compound  space group  theory  remark  net spin moment [Bohr magnetons per atom]
Bi$_2$O$_7$Sn$_2$  P4$_1$2$_1$2  r2SCAN  -  0.00
F$_6$SSn$_4$  R3  optB86b-vdW  -  0.00
Ca$_2$Cu$_3$O$_6$Ta  C2/m  r2SCAN  -  0.00
BiCl$_2$O$_2$Y  Pmm2  PBE0  -  0.00
Al$_9$Co$_{10}$Mn  P2$_1$/m  r2SCAN  the magnetic order is undecided  0.00
Bi2CdO4  R-3m  r2SCAN+rVV10  -  0.00
BeCdSe$_2$  I-42d  HSE06  -  0.00
Fe$_2$Ni$_3$Sr  P6/mmm  r2SCAN  -  1.24
Al$_5$Cd$_6$Cu$_6$GeS$_{18}$  Pm  r2SCANh  -  0.00
Ti2NbCl3  C2/m  r2SCAN+D4  -  0.00
La$_4$O$_7$Se$_3$Si$_2$  I4$_1$/amd  r2SCAN  -  0.00
Cu$_2$OTi$_2$  P-3m1  r2SCAN  -  0.00
Ni$_3$O$_{15}$Se$_4$  C2/m  r2SCAN+U+rVV10  -  0.00
C$_3$Hf$_2$Nb  P6$_3$/mmc  r2SCAN  -  0.00
K$_2$NiO$_{10}$P$_2$W  P4$_1$2$_1$2  r2SCAN+U  the magnetic order is undecided  0.12
Ni3CrMo2O12  P-1  r2SCAN+D4  -  0.00
Ti3WGe4Sb4  P4/nmm  r2SCAN  -  0.00
Na2SnO3  Cmcm  r2SCAN  -  0.00
Ca$_2$La$_2$NiO$_8$  P2$_1$/c  HSEsol  -  0.00
AgIn$_3$P$_2$Se$_2$  P-4m2  HSE06+D3  -  0.00
Pb4PtIr3O14  C2/m  r2SCAN  -  0.00
Al$_9$N$_{10}$Sc  P3m1  r2SCAN  -  0.00
SrYMgTaO6  P-1  r2SCAN  -  0.00
Cs2GaAlTi2O8  P21  r2SCAN  -  0.00
KN$_{35}$Si$_{14}$Ta$_{14}$  P-6  r2SCAN+rVV10  the magnetic order is undecided  0.06
Cr$_2$MoO$_6$  Pbcn  r2SCAN+U  the magnetic order is undecided  0.67
Ca3Dy2O6  C2/m  r2SCAN  4f moments left out  0.00
NiPd2Hg2Al2  Cmmm  r2SCAN  -  0.00
LiNbO3-type NiO$_3$Pb  -  r2SCAN+U  -  0.00
Cs7CuPt4Br8Cl16  Cmm2  HSEsol  -  0.00
B$_{24}$Co$_{35}$GaY$_{12}$  Cmmm  r2SCAN  the magnetic order is undecided  0.05
FeMg$_5$O$_6$  C2/m  r2SCAN+U  -  0.00